DFT results

Compound  Space group  System  Theory  Remark  Result
bixbyite In2O3  Ia-3  interstitial O next to interstitial O, charge -2, C1 symmetry  PBEsol at r2SCAN's lattice  -  shortest O–O bond length at the defect (80-site supercell, single k-point) 1.488 Å; mean O–In distance (4 In neighbours) at the defect O nearest In, 80-site cell, 1 k-point 2.146 Å
α-quartz SiO2(10-10) (vicinal silanol density 7.6 nm⁻²)  -  O atom (bonded to O and Si of the surface) of reacted atomic O (turned into HO2 (with OH from the slab, on Si)), surface coverage 0.76 nm⁻²  r2SCAN+rVV10  other products may be lower  oxygen–oxygen bond length to the surface 1.46 Å; r(O_ads–Si_surf) 1.65 Å; z coordinate relative to the highest non-hydrogen atom of the slab without adsorbate 0.0 Å
magnesium monoxide  Fm-3m  interstitial O, trigonal D3d center with net charge 0  HSE06 at r2SCAN's lattice  -  O-O bond distance at the defect site 1.398 Å
m-zirconium(IV) oxide  -  interstitial O neighboring substitutional Ge on the Zr site, C1-symmetric defect at the 3-fold O site, q = +2  PBEsol at r2SCAN's lattice  -  length of the defect's shortest O-O bond 1.466 Å; 2nd-shortest O-O bond length at the defect 1.479 Å